Crystal  Case  Method  Remark  Result
a free-standing (-111) film of 6 cation layers cut from monoclinic (P21/c) ZrO2  2×1 cell, bare, doped with 1 Si for Zr per 89 Å² cell, dopants in the outermost cation layer  PBEsol on r²SCAN+rVV10 geometries  not checked against measurements  Si substitution energy referenced to α-cristobalite (taken up) and monoclinic ZrO2 (given off) 0.782 eV per Si; doping-induced change in the vacuum level difference (dopant-side surface minus opposite surface) 0.37 eV
unsupported (-111) nanosheet comprising 6 cationic layers of m-HfO2 (P21/c)  with 2 H2O taken up on each face, doped with 1 Si for Hf per 44 Å² cell, dopants in the middle layers  r²SCAN+rVV10  not checked against measurements  Si substitution energy referenced to α-cristobalite (taken up) and monoclinic HfO2 (given off) 2.135 eV per Si